Pd8Ga2Te (C2/m), (20-1) surface by RPBE => adsorption energy of H by RPBE -0.32 eV, adsorption energy of S by RPBE -1.089 eV, adsorption energy of H less that of S by RPBE 0.77 eV
(001)-oriented BiMgPd5 surface (P4/mmm, tetragonal) by RPBE => adsorption energy of H by RPBE -0.49 eV, adsorption energy of S by RPBE -1.784 eV, adsorption energy of H less that of S by RPBE 1.30 eV
(0001)-oriented Bi2Se5Sr2 surface (P-3m1, trigonal) by RPBE => adsorption energy of H by RPBE 1.29 eV
(10-110)-oriented Dy5S4 surface (R-3m, rhombohedral) by RPBE => adsorption energy of H by RPBE -0.60 eV
(010)-oriented Ca2Cu3 surface (Cmce, orthorhombic) by RPBE (remark: relaxed again to a volume 8% larger than its try's) => adsorption energy of H by RPBE -0.46 eV, adsorption energy of S by RPBE -2.92 eV, adsorption energy of H less that of S by RPBE 2.46 eV
Ba2As (P-3m1), (0001) surface by RPBE => adsorption energy of H by RPBE -0.52 eV, adsorption energy of CH3 by RPBE 0.29 eV, adsorption energy of H less that of CH3 by RPBE -0.81 eV
Sc2AuGe (P21/m), (100) surface, slab: large by RPBE => adsorption energy of H by RPBE -0.20 eV, adsorption energy of CH3 by RPBE 0.60 eV, adsorption energy of H less that of CH3 by RPBE -0.79 eV
(0001)-oriented B2GdIr3 surface (P6/mmm, hexagonal), slab: large by RPBE (remark: relaxed again to a c axis 7% longer than its try's) => adsorption energy of H by RPBE -0.827 eV
CuGe4Zr2 (Cmcm, orthorhombic) by RPBE (remark: −0.44 eV on another face) => adsorption energy of H by RPBE 0.22 eV
ScMgGa2 (Amm2) by RPBE (remark: −0.41 eV on another face) => adsorption energy of H by RPBE -0.14 eV
(001)-oriented CaPd5Te surface (P4/mmm, tetragonal) by RPBE => adsorption energy of H by RPBE -0.57 eV, adsorption energy of S by RPBE -1.242 eV, adsorption energy of H less that of S by RPBE 0.67 eV
(102)-oriented CuInMg2Se4 surface (I-42m, tetragonal) by RPBE => adsorption energy of H by RPBE 0.56 eV
YCu9Sn2 (P4/mbm), (001) surface by RPBE => adsorption energy of H by RPBE -0.05 eV, adsorption energy of O by RPBE -0.15 eV, adsorption energy of H less that of O by RPBE 0.10 eV
CaZr2Ir2 (P4/mbm), slab: large by RPBE => adsorption energy of H by RPBE -0.882 eV
purple plague (AuAl2) (Fm-3m), (111) surface, slab: large by RPBE => adsorption energy of H by RPBE -0.187 eV, adsorption energy of CO by RPBE -0.62 eV, adsorption energy of H less that of CO by RPBE 0.43 eV
(0001)-oriented hexagonal close-packed yttrium surface by RPBE => adsorption energy of H by RPBE -0.95 eV, adsorption energy of S by RPBE -3.40 eV, adsorption energy of H less that of S by RPBE 2.44 eV